Relaxed structures from a DFT study of these cases:
- interstitial N in Al2Sc (Fd-3m)
- interstitial N next to a vacancy of Sc in Al2Sc (Fd-3m)
- interstitial N next to a vacancy of Al in Al2Sc (Fd-3m)

They can include metastable forms and reference structures, such as a clean host or a free molecule. Learned potentials proposed many of the starting structures, and made any amorphous part.

A periodic cell (Al128NSc64), relaxed in r2SCAN:
193
Lattice="0 -15.1148 0 -15.1148 0 0 0 0 -15.1148" pbc="T T T"
Sc -11.346 -15.111 -15.111
Sc -15.111 -11.346 -15.111
Sc -7.562 -11.327 -15.111
Sc -11.327 -7.562 -15.111
Al -12.373 -12.373 -14.304
Al -10.299 -10.299 -14.304
Al -14.212 -14.212 -14.157
Al -6.633 -14.153 -14.172
Al -4.734 -12.276 -14.169
Al -2.823 -10.396 -14.169
Al -8.46 -8.46 -14.157
Al -0.924 -8.519 -14.172
Al -14.153 -6.633 -14.172
Al -6.588 -6.588 -14.182
Al -12.276 -4.734 -14.169
Al -4.717 -4.717 -14.172
Al -10.396 -2.823 -14.169
Al -2.84 -2.84 -14.172
Al -0.969 -0.969 -14.182
Al -8.519 -0.924 -14.172
Sc -1.919 -13.24 -13.224
Sc -9.648 -13.025 -13.199
Sc -13.025 -9.648 -13.199
Sc -5.639 -9.432 -13.224
Sc -1.874 -5.683 -13.227
Sc -9.432 -5.639 -13.224
Sc -13.24 -1.919 -13.224
Sc -5.683 -1.874 -13.227
N -11.336 -11.336 -13.13
Al -12.37 -14.249 -12.261
Al -4.744 -14.168 -12.282
Al -14.249 -12.37 -12.261
Al -6.631 -12.272 -12.279
Al -0.927 -10.4 -12.279
Al -8.423 -10.303 -12.261
Al -2.813 -8.504 -12.282
Al -10.303 -8.423 -12.261
Al -12.272 -6.631 -12.279
Al -4.707 -6.605 -12.281
Al -14.168 -4.744 -12.282
Al -6.605 -4.707 -12.281
Al -0.953 -2.85 -12.281
Al -8.504 -2.813 -12.282
Al -2.85 -0.953 -12.281
Al -10.4 -0.927 -12.279
Sc -7.587 -15.086 -11.348
Sc -3.779 -11.336 -11.331
Sc -15.086 -7.587 -11.348
Sc -7.521 -7.521 -11.327
Sc -11.336 -3.779 -11.331
Sc -3.779 -3.779 -11.339
Sc -0.037 -0.037 -11.327
Sc -11.336 -11.336 -11.121
Al -10.411 -14.166 -10.381
Al -2.851 -14.174 -10.388
Al -8.507 -12.261 -10.381
Al -0.963 -12.288 -10.378
Al -14.166 -10.411 -10.381
Al -6.595 -10.384 -10.378
Al -12.261 -8.507 -10.381
Al -4.706 -8.498 -10.388
Al -10.384 -6.595 -10.378
Al -2.821 -6.616 -10.393
Al -8.498 -4.706 -10.388
Al -0.941 -4.736 -10.393
Al -14.174 -2.851 -10.388
Al -6.616 -2.821 -10.393
Al -12.288 -0.963 -10.378
Al -4.736 -0.941 -10.393
Sc -13.252 -13.252 -9.436
Sc -5.676 -13.223 -9.448
Sc -9.42 -9.42 -9.436
Sc -1.881 -9.449 -9.448
Sc -13.223 -5.676 -9.448
Sc -5.658 -5.658 -9.444
Sc -9.449 -1.881 -9.448
Sc -1.899 -1.899 -9.444
Al -8.501 -14.172 -8.505
Al -0.959 -14.182 -8.496
Al -2.842 -12.286 -8.495
Al -4.715 -10.386 -8.495
Al -14.172 -8.501 -8.505
Al -6.598 -8.49 -8.496
Al -8.49 -6.598 -8.496
Al -0.942 -6.615 -8.501
Al -10.386 -4.715 -8.495
Al -2.832 -4.725 -8.505
Al -12.286 -2.842 -8.495
Al -4.725 -2.832 -8.505
Al -14.182 -0.959 -8.496
Al -6.615 -0.942 -8.501
Al -10.377 -12.295 -8.439
Al -12.295 -10.377 -8.439
Sc -7.555 -11.329 -7.552
Sc -0.003 -11.343 -7.552
Sc -11.329 -7.555 -7.552
Sc -3.773 -7.556 -7.557
Sc -7.556 -3.773 -7.557
Sc -0.001 -3.785 -7.557
Sc -11.343 -0.003 -7.552
Sc -3.785 -0.001 -7.557
Al -14.177 -14.177 -6.613
Al -6.615 -14.168 -6.614
Al -12.286 -12.286 -6.598
Al -4.725 -12.279 -6.611
Al -10.386 -10.386 -6.598
Al -2.832 -10.393 -6.611
Al -8.495 -8.495 -6.613
Al -0.943 -8.504 -6.614
Al -14.168 -6.615 -6.614
Al -6.607 -6.607 -6.608
Al -12.279 -4.725 -6.611
Al -4.722 -4.722 -6.613
Al -10.393 -2.832 -6.611
Al -2.836 -2.836 -6.613
Al -0.951 -0.951 -6.608
Al -8.504 -0.943 -6.614
Sc -9.444 -13.228 -5.668
Sc -1.895 -13.229 -5.668
Sc -13.228 -9.444 -5.668
Sc -5.663 -9.443 -5.668
Sc -9.443 -5.663 -5.668
Sc -1.888 -5.67 -5.668
Sc -13.229 -1.895 -5.668
Sc -5.67 -1.888 -5.668
Al -12.287 -14.18 -4.726
Al -4.726 -14.171 -4.725
Al -14.18 -12.287 -4.726
Al -6.607 -12.277 -4.725
Al -8.493 -10.385 -4.726
Al -0.95 -10.395 -4.725
Al -10.385 -8.493 -4.726
Al -2.831 -8.501 -4.725
Al -12.277 -6.607 -4.725
Al -4.718 -6.609 -4.722
Al -14.171 -4.726 -4.725
Al -6.609 -4.718 -4.722
Al -8.501 -2.831 -4.725
Al -0.948 -2.839 -4.722
Al -10.395 -0.95 -4.725
Al -2.839 -0.948 -4.722
Sc -11.336 -11.336 -3.804
Sc -3.779 -11.336 -3.777
Sc -7.551 -7.551 -3.778
Sc -0.002 -7.556 -3.787
Sc -11.336 -3.779 -3.777
Sc -3.779 -3.779 -3.781
Sc -7.556 -0.002 -3.787
Sc -0.007 -0.007 -3.778
Al -10.39 -14.174 -2.847
Al -2.84 -14.171 -2.835
Al -8.498 -12.282 -2.847
Al -0.95 -12.283 -2.834
Al -14.174 -10.39 -2.847
Al -6.608 -10.389 -2.834
Al -12.282 -8.498 -2.847
Al -4.718 -8.501 -2.835
Al -10.389 -6.608 -2.834
Al -2.828 -6.616 -2.834
Al -8.501 -4.718 -2.835
Al -0.942 -4.73 -2.834
Al -14.171 -2.84 -2.835
Al -6.616 -2.828 -2.834
Al -12.283 -0.95 -2.834
Al -4.73 -0.942 -2.834
Sc -13.234 -13.234 -1.919
Sc -5.675 -13.222 -1.887
Sc -9.438 -9.438 -1.919
Sc -1.883 -9.45 -1.887
Sc -13.222 -5.675 -1.887
Sc -5.662 -5.662 -1.891
Sc -9.45 -1.883 -1.887
Sc -1.895 -1.895 -1.891
Al -8.51 -14.163 -0.952
Al -10.395 -12.277 -1.017
Al -12.277 -10.395 -1.017
Al -14.163 -8.51 -0.952
Al -0.957 -14.178 -0.949
Al -2.838 -12.283 -0.944
Al -4.719 -10.389 -0.944
Al -6.6 -8.494 -0.949
Al -8.494 -6.6 -0.949
Al -0.936 -6.622 -0.943
Al -10.389 -4.719 -0.944
Al -2.832 -4.726 -0.945
Al -12.283 -2.838 -0.944
Al -4.726 -2.832 -0.945
Al -14.178 -0.957 -0.949
Al -6.622 -0.936 -0.943
Sc -3.772 -7.556 -0.003
Sc -7.556 -3.772 -0.003
Sc -0.001 -3.786 -0.003
Sc -3.786 -0.001 -0.003

A periodic cell (Al128NSc63), relaxed in r2SCAN:
192
Lattice="0 -15.1148 0 -15.1148 0 0 0 0 -15.1148" pbc="T T T"
Sc -11.332 -15.111 -15.107
Sc -15.07 -11.323 -15.07
Sc -11.337 -7.581 -15.098
Al -10.275 -10.397 -14.291
Al -14.177 -14.183 -14.177
Al -6.61 -14.169 -14.175
Al -12.274 -12.328 -14.212
Al -4.707 -12.288 -14.176
Al -2.809 -10.393 -14.169
Al -8.448 -8.508 -14.224
Al -0.936 -8.493 -14.161
Al -14.172 -6.597 -14.172
Al -6.6 -6.606 -14.18
Al -12.281 -4.719 -14.17
Al -4.72 -4.721 -14.169
Al -10.387 -2.827 -14.176
Al -2.834 -2.835 -14.169
Al -0.946 -0.95 -14.171
Al -8.504 -0.932 -14.168
Sc -9.498 -13.158 -13.175
Sc -1.889 -13.231 -13.228
Sc -5.63 -9.447 -13.242
Sc -9.443 -5.655 -13.229
Sc -1.877 -5.677 -13.224
Sc -13.233 -1.897 -13.233
Sc -5.668 -1.888 -13.228
Sc -12.83 -9.68 -12.83
Al -8.382 -10.397 -12.398
Al -10.286 -8.392 -12.386
Al -12.297 -14.202 -12.297
Al -4.717 -14.181 -12.287
Al -14.212 -12.328 -12.274
Al -6.587 -12.294 -12.287
Al -0.925 -10.391 -12.27
Al -2.823 -8.504 -12.277
Al -12.279 -6.566 -12.279
Al -4.72 -6.615 -12.283
Al -14.17 -4.719 -12.281
Al -6.612 -4.726 -12.282
Al -8.497 -2.827 -12.285
Al -0.948 -2.836 -12.278
Al -2.833 -0.951 -12.278
Al -10.388 -0.935 -12.284
Sc -15.107 -15.111 -11.332
Sc -7.565 -15.111 -11.34
Sc -3.779 -11.344 -11.336
N -11.336 -9.569 -11.336
Sc -15.098 -7.581 -11.337
Sc -7.574 -7.581 -11.335
Sc -3.779 -3.784 -11.336
Sc -11.336 -3.747 -11.336
Al -10.375 -14.202 -10.375
Al -2.84 -14.181 -10.385
Al -8.46 -12.328 -10.398
Al -0.97 -12.294 -10.385
Al -6.633 -10.391 -10.402
Al -4.735 -8.504 -10.395
Al -10.393 -6.566 -10.393
Al -2.838 -6.615 -10.39
Al -8.502 -4.719 -10.391
Al -0.945 -4.726 -10.391
Al -14.176 -2.827 -10.387
Al -6.609 -2.836 -10.394
Al -4.725 -0.951 -10.394
Al -12.284 -0.935 -10.388
Al -14.291 -10.397 -10.275
Al -12.386 -8.392 -10.286
Sc -9.842 -9.68 -9.842
Sc -13.175 -13.158 -9.498
Sc -5.669 -13.231 -9.444
Sc -1.927 -9.447 -9.43
Sc -13.229 -5.655 -9.443
Sc -5.68 -5.677 -9.448
Sc -9.439 -1.897 -9.439
Sc -1.89 -1.888 -9.445
Al -8.495 -14.183 -8.495
Al -0.948 -14.169 -8.497
Al -10.398 -12.328 -8.46
Al -2.85 -12.288 -8.496
Al -4.748 -10.393 -8.503
Al -6.621 -8.493 -8.511
Al -8.5 -6.597 -8.5
Al -0.958 -6.606 -8.492
Al -10.391 -4.719 -8.502
Al -2.838 -4.721 -8.504
Al -12.285 -2.827 -8.497
Al -4.723 -2.835 -8.503
Al -6.611 -0.95 -8.501
Al -14.168 -0.932 -8.504
Al -12.398 -10.397 -8.382
Al -14.224 -8.508 -8.448
Sc -11.34 -15.111 -7.565
Sc -7.603 -11.323 -7.603
Sc -11.335 -7.581 -7.574
Sc -3.781 -7.551 -7.552
Sc -7.55 -3.765 -7.55
Sc -0.004 -3.779 -7.554
Sc -3.785 -0.003 -7.555
Sc -0.026 -11.348 -7.531
Al -14.175 -14.169 -6.61
Al -6.612 -14.175 -6.612
Al -12.287 -12.294 -6.587
Al -4.737 -12.28 -6.616
Al -10.402 -10.391 -6.633
Al -2.851 -10.392 -6.604
Al -8.511 -8.493 -6.621
Al -0.973 -8.487 -6.584
Al -14.18 -6.606 -6.6
Al -6.617 -6.611 -6.617
Al -12.282 -4.726 -6.612
Al -4.725 -4.721 -6.614
Al -10.394 -2.836 -6.609
Al -2.836 -2.833 -6.612
Al -8.501 -0.95 -6.611
Al -0.944 -0.944 -6.613
Sc -9.444 -13.231 -5.669
Sc -1.896 -13.23 -5.661
Sc -5.687 -9.445 -5.687
Sc -9.448 -5.677 -5.68
Sc -1.897 -5.66 -5.66
Sc -13.228 -1.888 -5.668
Sc -5.667 -1.892 -5.667
Sc -13.242 -9.447 -5.63
Al -12.287 -14.181 -4.717
Al -4.725 -14.168 -4.725
Al -14.176 -12.288 -4.707
Al -6.616 -12.28 -4.737
Al -8.503 -10.393 -4.748
Al -0.954 -10.392 -4.707
Al -10.395 -8.504 -4.735
Al -2.841 -8.501 -4.716
Al -12.283 -6.615 -4.72
Al -4.724 -6.61 -4.724
Al -14.169 -4.721 -4.72
Al -6.614 -4.721 -4.725
Al -8.503 -2.835 -4.723
Al -0.945 -2.833 -4.722
Al -10.394 -0.951 -4.725
Al -2.834 -0.943 -4.723
Sc -11.336 -11.344 -3.779
Sc -3.779 -11.334 -3.779
Sc -7.552 -7.551 -3.781
Sc -0.006 -7.551 -3.776
Sc -11.336 -3.784 -3.779
Sc -3.779 -3.773 -3.779
Sc -7.555 -0.003 -3.785
Sc -0.003 -0.003 -3.773
Al -8.496 -12.288 -2.85
Al -6.604 -10.392 -2.851
Al -10.385 -14.181 -2.84
Al -2.833 -14.168 -2.833
Al -0.942 -12.28 -2.821
Al -14.169 -10.393 -2.809
Al -12.277 -8.504 -2.823
Al -4.716 -8.501 -2.841
Al -10.39 -6.615 -2.838
Al -2.834 -6.61 -2.834
Al -8.504 -4.721 -2.838
Al -0.944 -4.721 -2.832
Al -14.169 -2.835 -2.834
Al -6.612 -2.833 -2.836
Al -12.278 -0.951 -2.833
Al -4.723 -0.943 -2.834
Sc -13.228 -13.231 -1.889
Sc -5.661 -13.23 -1.896
Sc -9.43 -9.447 -1.927
Sc -1.871 -9.445 -1.871
Sc -13.224 -5.677 -1.877
Sc -5.66 -5.66 -1.897
Sc -9.445 -1.888 -1.89
Sc -1.891 -1.892 -1.891
Al -10.385 -12.294 -0.97
Al -4.707 -10.392 -0.954
Al -6.584 -8.487 -0.973
Al -8.492 -6.606 -0.958
Al -8.497 -14.169 -0.948
Al -0.945 -14.175 -0.945
Al -2.821 -12.28 -0.942
Al -12.27 -10.391 -0.925
Al -14.161 -8.493 -0.936
Al -0.94 -6.611 -0.94
Al -10.391 -4.726 -0.945
Al -2.832 -4.721 -0.944
Al -12.278 -2.836 -0.948
Al -4.722 -2.833 -0.945
Al -14.171 -0.95 -0.946
Al -6.613 -0.944 -0.944
Sc -7.531 -11.348 -0.026
Sc -3.776 -7.551 -0.006
Sc -7.554 -3.779 -0.004
Sc -0.007 -3.765 -0.007
Sc -3.773 -0.003 -0.003

A periodic cell (Al128NSc63), relaxed in r2SCAN:
192
Lattice="0 -15.1148 0 -15.1148 0 0 0 0 -15.1148" pbc="T T T"
Sc -11.328 -15.07 -15.07
Sc -3.771 -15.11 -15.11
Sc -15.093 -11.324 -15.082
Sc -7.571 -11.324 -15.099
Al -10.39 -10.284 -14.286
Al -6.601 -14.161 -14.161
Al -12.289 -12.258 -14.18
Al -4.716 -12.267 -14.157
Al -8.494 -8.46 -14.214
Al -0.933 -8.489 -14.165
Al -14.173 -6.594 -14.19
Al -6.605 -6.593 -14.186
Al -12.282 -4.707 -14.179
Al -4.721 -4.711 -14.169
Al -10.387 -2.811 -14.176
Al -2.831 -2.819 -14.17
Al -8.498 -0.922 -14.151
Al -0.938 -0.929 -14.157
Al -14.171 -14.134 -14.134
Al -2.789 -10.395 -14.136
Sc -13.163 -9.444 -13.265
Sc -1.903 -13.222 -13.222
Sc -5.644 -9.435 -13.229
Sc -1.896 -5.651 -13.235
Sc -9.444 -5.628 -13.249
Sc -13.226 -1.889 -13.225
Sc -5.672 -1.874 -13.219
Sc -9.556 -12.986 -12.986
Al -8.448 -10.316 -12.356
Al -10.397 -8.391 -12.405
Al -12.289 -14.18 -12.258
Al -4.716 -14.157 -12.267
Al -6.586 -12.271 -12.271
Al -2.822 -8.487 -12.279
Al -12.302 -6.603 -12.299
Al -4.729 -6.608 -12.287
Al -14.18 -4.709 -12.294
Al -6.616 -4.718 -12.285
Al -8.503 -2.824 -12.278
Al -0.949 -2.82 -12.277
Al -10.391 -0.931 -12.271
Al -2.828 -0.932 -12.271
Al -14.142 -12.215 -12.215
Al -0.852 -10.328 -12.195
Sc -0.022 -7.495 -11.367
Sc -15.093 -15.082 -11.324
Sc -7.571 -15.099 -11.324
Al -11.611 -11.309 -11.309
N -9.717 -11.329 -11.329
Sc -3.746 -11.324 -11.324
Sc -7.581 -7.573 -11.348
Sc -11.346 -3.782 -11.339
Sc -3.783 -3.769 -11.335
Al -12.365 -8.568 -10.465
Al -2.789 -14.136 -10.395
Al -6.592 -10.397 -10.397
Al -4.731 -8.499 -10.397
Al -10.428 -6.668 -10.398
Al -2.847 -6.601 -10.394
Al -8.513 -4.745 -10.402
Al -0.955 -4.718 -10.396
Al -14.18 -2.837 -10.387
Al -6.612 -2.838 -10.389
Al -12.291 -0.968 -10.386
Al -4.713 -0.935 -10.381
Al -10.39 -14.286 -10.284
Al -8.448 -12.356 -10.316
Al -0.852 -12.195 -10.328
Sc -9.574 -9.689 -9.689
Sc -13.239 -5.677 -9.461
Sc -5.681 -5.677 -9.453
Sc -13.163 -13.265 -9.444
Sc -5.644 -13.229 -9.435
Sc -1.95 -9.425 -9.425
Sc -9.444 -1.935 -9.431
Sc -1.884 -1.886 -9.443
Al -12.365 -10.465 -8.568
Al -14.225 -8.599 -8.599
Al -8.494 -14.214 -8.46
Al -0.933 -14.165 -8.489
Al -2.822 -12.279 -8.487
Al -4.731 -10.397 -8.499
Al -6.616 -8.509 -8.509
Al -8.513 -6.642 -8.527
Al -0.952 -6.628 -8.518
Al -10.401 -4.758 -8.512
Al -2.833 -4.725 -8.499
Al -12.287 -2.857 -8.499
Al -4.719 -2.838 -8.502
Al -14.171 -0.957 -8.491
Al -6.602 -0.959 -8.49
Al -10.397 -12.405 -8.391
Sc -7.581 -11.348 -7.573
Sc -11.345 -7.616 -7.616
Sc -3.786 -7.552 -7.552
Sc -7.558 -3.791 -7.557
Sc -0.002 -3.788 -7.563
Sc -0.022 -11.367 -7.495
Sc -11.336 -0.04 -7.523
Sc -3.776 -0.004 -7.549
Al -10.428 -10.398 -6.668
Al -14.161 -6.659 -6.659
Al -14.173 -14.19 -6.594
Al -6.605 -14.186 -6.593
Al -12.302 -12.299 -6.603
Al -4.729 -12.287 -6.608
Al -2.847 -10.394 -6.601
Al -8.513 -8.527 -6.642
Al -0.952 -8.518 -6.628
Al -6.626 -6.624 -6.624
Al -12.289 -4.75 -6.628
Al -4.727 -4.731 -6.619
Al -10.393 -2.862 -6.607
Al -2.838 -2.84 -6.607
Al -8.488 -0.976 -6.589
Al -0.951 -0.952 -6.61
Sc -1.896 -13.235 -5.651
Sc -13.239 -9.461 -5.677
Sc -5.681 -9.453 -5.677
Sc -9.451 -5.691 -5.691
Sc -1.891 -5.677 -5.677
Sc -13.231 -1.906 -5.661
Sc -5.663 -1.899 -5.659
Sc -9.444 -13.249 -5.628
Al -10.401 -8.512 -4.758
Al -12.282 -14.179 -4.707
Al -4.721 -14.169 -4.711
Al -14.18 -12.294 -4.709
Al -6.616 -12.285 -4.718
Al -8.513 -10.402 -4.745
Al -0.955 -10.396 -4.718
Al -2.833 -8.499 -4.725
Al -12.289 -6.628 -4.75
Al -4.727 -6.619 -4.731
Al -14.177 -4.741 -4.741
Al -6.614 -4.727 -4.727
Al -8.501 -2.844 -4.719
Al -0.943 -2.839 -4.725
Al -10.392 -0.96 -4.707
Al -2.833 -0.948 -4.714
Sc -11.346 -11.339 -3.782
Sc -3.783 -11.335 -3.769
Sc -7.558 -7.557 -3.791
Sc -0.002 -7.563 -3.788
Sc -11.337 -3.784 -3.784
Sc -3.775 -3.779 -3.779
Sc -7.551 -0.005 -3.769
Sc 0 -0.003 -3.766
Al -12.287 -8.499 -2.857
Al -10.393 -6.607 -2.862
Al -10.387 -14.176 -2.811
Al -2.831 -14.17 -2.819
Al -8.503 -12.278 -2.824
Al -0.949 -12.277 -2.82
Al -14.18 -10.387 -2.837
Al -6.612 -10.389 -2.838
Al -4.719 -8.502 -2.838
Al -2.838 -6.607 -2.84
Al -8.501 -4.719 -2.844
Al -0.943 -4.725 -2.839
Al -14.169 -2.834 -2.834
Al -6.613 -2.832 -2.832
Al -12.28 -0.942 -2.82
Al -4.723 -0.94 -2.824
Sc -13.226 -13.225 -1.889
Sc -5.672 -13.219 -1.874
Sc -9.444 -9.431 -1.935
Sc -1.884 -9.443 -1.886
Sc -13.231 -5.661 -1.906
Sc -5.663 -5.659 -1.899
Sc -9.445 -1.873 -1.873
Sc -1.891 -1.886 -1.886
Al -12.291 -10.386 -0.968
Al -14.171 -8.491 -0.957
Al -6.602 -8.49 -0.959
Al -8.488 -6.589 -0.976
Al -0.951 -6.61 -0.952
Al -10.392 -4.707 -0.96
Al -8.498 -14.151 -0.922
Al -0.938 -14.157 -0.929
Al -10.391 -12.271 -0.931
Al -2.828 -12.271 -0.932
Al -4.713 -10.381 -0.935
Al -2.833 -4.714 -0.948
Al -12.28 -2.82 -0.942
Al -4.723 -2.824 -0.94
Al -14.169 -0.934 -0.934
Al -6.615 -0.934 -0.934
Sc -11.336 -7.523 -0.04
Sc -3.776 -7.549 -0.004
Sc -7.551 -3.769 -0.005
Sc 0 -3.766 -0.003

A periodic cell (Al127NSc64), relaxed in r2SCAN:
192
Lattice="0 -15.1148 0 -15.1148 0 0 0 0 -15.1148" pbc="T T T"
Sc -15.087 -3.802 -15.105
Sc -7.543 -3.779 -15.113
Sc -3.62 -15.089 -14.993
Al -0.817 -1.092 -14.289
Al -6.602 -14.166 -14.17
Al -12.364 -12.358 -14.234
Al -4.731 -12.266 -14.165
Al -10.427 -10.43 -14.167
Al -2.856 -10.329 -14.185
Al -8.512 -8.517 -14.18
Al -0.944 -8.484 -14.176
Al -14.159 -6.621 -14.177
Al -6.617 -6.617 -14.168
Al -12.265 -4.74 -14.175
Al -4.719 -4.725 -14.168
Al -2.819 -2.866 -14.169
Al -10.369 -2.849 -14.176
Al -8.485 -0.95 -14.171
Sc -9.471 -13.236 -13.241
Sc -1.953 -13.028 -13.181
Sc -13.228 -9.453 -13.242
Sc -5.677 -9.443 -13.225
Sc -9.44 -5.678 -13.23
Sc -1.884 -5.693 -13.225
Sc -13.172 -1.993 -13.211
Sc -5.641 -1.873 -13.224
N -1.602 -15 -13.124
Al -12.394 -14.235 -12.384
Al -14.2 -12.299 -12.349
Al -6.63 -12.275 -12.281
Al -8.518 -10.398 -12.289
Al -0.945 -10.344 -12.275
Al -10.397 -8.516 -12.291
Al -2.841 -8.487 -12.273
Al -12.271 -6.63 -12.288
Al -4.728 -6.611 -12.277
Al -14.16 -4.759 -12.271
Al -6.609 -4.721 -12.28
Al -0.943 -2.924 -12.281
Al -8.494 -2.834 -12.279
Al -10.401 -0.955 -12.294
Al -4.778 -14.163 -12.226
Al -2.871 -1.004 -12.231
Sc -0.168 -15.111 -11.477
Sc -11.349 -11.343 -11.349
Sc -3.815 -11.313 -11.3
Sc -15.111 -7.563 -11.335
Sc -7.563 -7.561 -11.337
Sc -11.327 -3.796 -11.331
Sc -3.771 -3.794 -11.328
Sc -7.576 -0.002 -11.337
Al -10.449 -14.164 -10.439
Al -8.526 -12.289 -10.403
Al -0.971 -12.262 -10.392
Al -14.164 -10.415 -10.418
Al -6.634 -10.389 -10.387
Al -12.286 -8.513 -10.401
Al -4.735 -8.5 -10.387
Al -10.389 -6.625 -10.395
Al -2.842 -6.614 -10.38
Al -8.501 -4.729 -10.393
Al -0.939 -4.744 -10.383
Al -14.169 -2.859 -10.393
Al -6.615 -2.841 -10.385
Al -12.299 -0.962 -10.419
Al -4.744 -0.94 -10.366
Al -2.929 -14.14 -10.305
Sc -13.261 -13.242 -9.493
Sc -9.453 -9.452 -9.453
Sc -9.449 -1.895 -9.452
Sc -5.709 -13.219 -9.421
Sc -1.899 -9.437 -9.442
Sc -13.219 -5.688 -9.441
Sc -5.671 -5.666 -9.444
Sc -1.899 -1.888 -9.448
Al -8.527 -14.178 -8.513
Al -0.955 -14.168 -8.522
Al -10.411 -12.29 -8.521
Al -2.84 -12.261 -8.479
Al -12.288 -10.397 -8.515
Al -4.74 -10.386 -8.491
Al -14.175 -8.508 -8.51
Al -6.62 -8.499 -8.5
Al -8.505 -6.614 -8.502
Al -0.948 -6.616 -8.495
Al -10.394 -4.729 -8.505
Al -2.832 -4.72 -8.496
Al -12.283 -2.835 -8.508
Al -4.726 -2.833 -8.49
Al -6.629 -0.952 -8.491
Al -14.185 -0.95 -8.527
Sc -7.57 -11.336 -7.557
Sc -0.004 -11.337 -7.569
Sc -11.337 -7.561 -7.563
Sc -3.783 -7.554 -7.552
Sc -15.112 -3.774 -7.56
Sc -7.558 -3.78 -7.555
Sc -11.353 -0.004 -7.581
Sc -3.794 -15.111 -7.53
Al -14.171 -14.169 -6.64
Al -6.621 -14.17 -6.605
Al -12.285 -12.283 -6.634
Al -4.727 -12.277 -6.599
Al -10.394 -10.396 -6.627
Al -2.844 -10.378 -6.605
Al -8.504 -8.503 -6.616
Al -0.946 -8.498 -6.614
Al -14.168 -6.61 -6.612
Al -6.614 -6.611 -6.611
Al -12.279 -4.722 -6.615
Al -4.721 -4.721 -6.609
Al -10.387 -2.838 -6.617
Al -2.832 -2.83 -6.604
Al -8.507 -0.947 -6.616
Al -0.946 -0.941 -6.624
Sc -9.448 -13.23 -5.679
Sc -1.888 -13.216 -5.671
Sc -13.226 -9.445 -5.681
Sc -5.671 -9.444 -5.667
Sc -9.445 -5.669 -5.67
Sc -1.886 -5.66 -5.665
Sc -13.221 -1.887 -5.673
Sc -5.664 -1.888 -5.661
Al -12.273 -14.171 -4.746
Al -4.713 -14.164 -4.703
Al -14.168 -12.273 -4.748
Al -6.61 -12.281 -4.715
Al -8.502 -10.394 -4.73
Al -0.944 -10.384 -4.734
Al -10.392 -8.503 -4.732
Al -2.831 -8.494 -4.721
Al -12.276 -6.608 -4.726
Al -4.722 -6.609 -4.723
Al -14.159 -4.709 -4.716
Al -6.606 -4.721 -4.721
Al -8.495 -2.832 -4.726
Al -0.933 -2.821 -4.719
Al -10.385 -0.947 -4.737
Al -2.821 -0.934 -4.712
Sc -15.095 -15.101 -3.808
Sc -11.324 -11.329 -3.8
Sc -3.778 -11.332 -3.776
Sc -7.555 -7.556 -3.781
Sc -15.109 -7.548 -3.784
Sc -11.329 -3.773 -3.78
Sc -3.771 -3.773 -3.774
Sc -7.54 0.001 -3.773
Al -10.372 -14.17 -2.853
Al -14.162 -10.379 -2.857
Al -2.792 -14.173 -2.795
Al -8.492 -12.278 -2.834
Al -0.934 -12.264 -2.847
Al -6.613 -10.386 -2.84
Al -12.272 -8.497 -2.841
Al -4.723 -8.496 -2.835
Al -10.381 -6.613 -2.844
Al -2.829 -6.604 -2.838
Al -8.49 -4.724 -2.834
Al -0.934 -4.712 -2.831
Al -14.176 -2.792 -2.8
Al -6.596 -2.829 -2.83
Al -12.253 -0.944 -2.846
Al -4.698 -0.936 -2.814
Sc -13.189 -13.197 -1.967
Sc -5.642 -13.231 -1.869
Sc -9.445 -9.451 -1.896
Sc -1.892 -9.433 -1.898
Sc -13.216 -5.667 -1.893
Sc -5.665 -5.67 -1.891
Sc -9.426 -1.897 -1.9
Sc -1.877 -1.879 -1.886
Al -8.484 -14.172 -0.95
Al -0.807 -14.113 -0.952
Al -10.393 -12.289 -0.958
Al -12.28 -10.398 -0.964
Al -4.727 -10.392 -0.955
Al -14.164 -8.498 -0.957
Al -0.936 -6.607 -0.952
Al -10.38 -4.731 -0.952
Al -12.254 -2.835 -0.952
Al -2.807 -12.268 -0.932
Al -6.613 -8.505 -0.946
Al -8.499 -6.619 -0.949
Al -2.826 -4.725 -0.945
Al -4.708 -2.834 -0.941
Al -6.587 -0.942 -0.935
Al -14.056 -0.836 -0.894
Sc -7.556 -11.342 -0.003
Sc -0.007 -11.265 -0.038
Sc -11.334 -7.563 -0.007
Sc -3.782 -7.548 -0.002
Sc -11.269 -0.025 -0.029
